* N diffusion along the Σ11 (113)[1-10] symmetric tilt grain boundary in fcc Rh: RPBE (remark: the same calculation in r2SCAN missed its lab check) migration activation energy Em of the N interstitial along [1-10] 0.79 eV, migration activation energy Em of the N interstitial along [33-2] 0.87 eV